GGA-PBE run on NbS2, neutral niobium vacancy (V_Nb) in a sheet, 36-atom supercell finished: E_vac − EF = 6.1 eV
rev-vdW-DF2 run on GeI2 (space group R-3m), sheet, 3 layers finished: electron affinity χ = 4.0 eV
GGA-PBEsol run on Sn4S6TeSe (space group R3m) finished: calculated band gap = 0.2 eV
DFT-LDA run on Cd3HgS2Se2 (space group Pmm2), phosphorus dopant on a selenium site (P_Se) (next to 2 Cd and 2 Hg), 1 in every 8 substituted (remark: doubtful: it includes the strain energy of another functional's geometry) finished: substitution energy = 1.5 eV
DFT-LDA run on ordered In0.5Ga0.5Se (space group P-3m1), isolated sheet, layer count 4 finished: calculated band gap = 0.6 eV
RPBE run on (11-20)-oriented Mg2Cd2Se3Te surface (space group P3m1), thickness t = 8.8 Å finished: IP = 5.8 eV
GGA-PBE run on SnP (space group P-3m1), lead dopant on a tin site (Pb_Sn), 1 in every 18 substituted finished: cell length a = 4.171 angstrom, unit cell dimension c = 6.983 angstrom, avg. dopant–NN distance (3 neighbors) = 2.791 angstrom, relative change in volume per atom = 0.865 %
HSE run on KYF2I2 (space group R3m), isolated sheet, layer count 2 finished: calculated band gap = 0.0 eV
GGA-PBEsol run on Heusler TiNi2Al, neutral nickel vacancy (V_Ni), 32-atom supercell finished: mean radial shift ⟨Δr⟩ of the defect's first neighbours (negative if inward) = -0.047 angstrom, largest atomic shift in the host crystal = 0.084 angstrom
DFT-LDA run on D022 TiAl3 (space group I4/mmm), (100) surface, 5.7 Å film finished: near-Fermi-level density of states (DOS, window half-width ≈ 0.2 eV) = 0.885 states/eV per atom
r²SCAN run on MgScGaO4 (space group R3m), indium dopant on a magnesium site (In_Mg), 1 in every 4 substituted finished: substitution energy = 4.6 eV
rSCAN run on (110)-oriented ordered K0.5Na0.5H surface (space group P4/mmm), thickness t = 10.3 Å finished: IP = 4.0 eV
r2SCAN+rVV10 run on WSeS (space group Cm) (remark: doubtful: it includes the strain energy of another functional's geometry) finished: ΔH_mix relative to WS2 (R3m) and WSe2 (R3m) = -0.734 meV/atom
PBE+D3(BJ) run on AlNbAs2Br2 (space group Pm) finished: bulk modulus K = 21 GPa
SevenNet-0 (machine-learned potential) run on YGaO3 (space group R3c) finished: mean atomic volume = 12 Å³ per atom
rev-vdW-DF2 run on GeCrTe3 (space group R-3), isolated sheet, 1L finished: average nearest-neighbor distance = 2.607 angstrom, separation of the outermost nuclei along the surface normal = 3.441 angstrom, cell length a = 6.858 angstrom
GGA-PBE run on Zr3CN2 (space group P-3m1) finished: near-Fermi-level density of states (DOS, window half-width ≈ 0.4 eV) = 0.282 states/eV per atom
DFT-LDA run on ordered Sn0.5Si0.5O2 (space group Cmmm) (remark: doubtful: it includes the strain energy of another functional's geometry) finished: ΔHf = -2.5 eV per atom
revPBE+D3(BJ) run on (110)-oriented B3 AlP surface, thickness t = 15.5 Å (remark: doubtful: it includes the strain energy of another functional's geometry) finished: E_surf = 1.3 J m-2
GGA-PBE run on (100)-oriented CoNiSi4 surface (space group C2/m), thickness t = 18.5 Å finished: near-Fermi-level density of states (DOS, window half-width ≈ 0.2 eV) = 0.198 states/eV per atom
MACE-MPA-0 (machine-learned potential) run on (100)-oriented ordered W0.8Mo0.2 surface (space group C2/m), thickness t = 6.4 Å finished: E_surf = 3.6 J m-2
HSEsol run on brannerite-type CdV2O6 finished: calculated band gap = 3.5 eV
rev-vdW-DF2 run on PbZrBr6 (space group P312) finished: calculated minimum direct band gap = 2.582 eV
PBE+D3 run on demicheleite-(I) (BiSI), chlorine dopant on a sulfur site (Cl_S), 1 in every 8 substituted (remark: doubtful: it includes the strain energy of another functional's geometry) finished: substitution energy = 0.3 eV